Simulation summary

[HSE06] 4H-silicon carbide, substitutional molybdenum on the carbon site, 4H phase, hexagonal carbon site, charge state 0, Mo displaced on relaxation as in a vacancy-interstitial pair (remark: from a small supercell, whose images affect the defect strongly): distance from Mo to Si (the nearest Si among the neighbors of Mo and of its starting site) = 2.18 Å, stretching force constant between Mo and Si (the nearest Si among the neighbors of Mo and of its starting site) = 21.9 eV/Å², distance from Mo to Si (the 2nd to 3rd nearest Si among the neighbors of Mo and of its starting site) = 2.21 Å, stretching force constant between Mo and Si (the 2nd to 3rd nearest Si among the neighbors of Mo and of its starting site) = 17.6 eV/Å², distance from Mo to C (the 2 nearest C among the neighbors of Mo and of its starting site) = 2.34 Å, stretching force constant between Mo and C (the 2 nearest C among the neighbors of Mo and of its starting site) = 7.0 eV/Å²